{"compound": "Mn2Au3Si", "space_group": "#63", "method": "r2SCAN meta-GGA", "ρ_calc [g cm⁻³]": 11.61, "formation energy ΔE_cp relative to the most competing phases [meV/atom]": 83, "E_coh per atom [eV per atom]": 3.77, "density of states at the Fermi level [per eV per atom]": 0.31}
{"compound": "V3(PO4)2", "space_group": "#12", "method": "r2SCAN meta-GGA", "ρ_calc [g cm⁻³]": 4.32, "formation energy ΔE_cp relative to the most competing phases [meV/atom]": 62, "E_coh per atom [eV per atom]": 5.77}
{"compound": "V3Si2O7", "space_group": "#12", "method": "r²SCAN+U", "ρ_calc [g cm⁻³]": 3.24, "formation energy ΔE_cp relative to the most competing phases [meV/atom]": 231}
{"compound": "NaSrAuHgAs2", "space_group": "#51", "method": "r²SCAN+rVV10", "ρ_calc [g cm⁻³]": 7.43, "formation energy ΔE_cp relative to the most competing phases [meV/atom]": 27, "E_coh per atom [eV per atom]": 2.96, "density of states at the Fermi level [per eV per atom]": 0.04}
{"compound": "CuMnSbO4F2", "space_group": "#33", "method": "r²SCAN+U", "ρ_calc [g cm⁻³]": 5.68, "formation energy ΔE_cp relative to the most competing phases [meV/atom]": 50}
{"compound": "Cr4GaGeC2", "space_group": "#194", "method": "r2SCAN meta-GGA", "ρ_calc [g cm⁻³]": 6.47, "formation energy ΔE_cp relative to the most competing phases [meV/atom]": 15, "E_coh per atom [eV per atom]": 4.55, "density of states at the Fermi level [per eV per atom]": 0.37}
{"compound": "YPd3Bi3", "space_group": "#12", "method": "r²SCAN+rVV10", "ρ_calc [g cm⁻³]": 10.58, "formation energy ΔE_cp relative to the most competing phases [meV/atom]": 188, "E_coh per atom [eV per atom]": 4.06, "density of states at the Fermi level [per eV per atom]": 0.49}
{"compound": "BaCdPF", "space_group": "#186", "method": "r2SCAN meta-GGA", "ρ_calc [g cm⁻³]": 5.12, "formation energy ΔE_cp relative to the most competing phases [meV/atom]": 93, "E_coh per atom [eV per atom]": 3.80}
{"compound": "Cu2FeS3", "space_group": "Imm2", "method": "r2SCAN meta-GGA", "ρ_calc [g cm⁻³]": 4.34, "formation energy ΔE_cp relative to the most competing phases [meV/atom]": 19, "E_coh per atom [eV per atom]": 3.99, "density of states at the Fermi level [per eV per atom]": 0.66}
{"compound": "Ag2Ir2O5", "space_group": "P1", "method": "r2SCAN meta-GGA", "ρ_calc [g cm⁻³]": 10.33, "formation energy ΔE_cp relative to the most competing phases [meV/atom]": 24, "E_coh per atom [eV per atom]": 4.46, "density of states at the Fermi level [per eV per atom]": 0.42}
{"compound": "IrZn2Sb", "space_group": "#2", "method": "r²SCAN+rVV10", "ρ_calc [g cm⁻³]": 10.72, "formation energy ΔE_cp relative to the most competing phases [meV/atom]": 92, "E_coh per atom [eV per atom]": 3.66, "density of states at the Fermi level [per eV per atom]": 0.23}
{"compound": "V3Fe4Ga", "space_group": "#229", "method": "r2SCAN meta-GGA", "ρ_calc [g cm⁻³]": 7.30, "formation energy ΔE_cp relative to the most competing phases [meV/atom]": 136, "E_coh per atom [eV per atom]": 4.48, "density of states at the Fermi level [per eV per atom]": 1.01}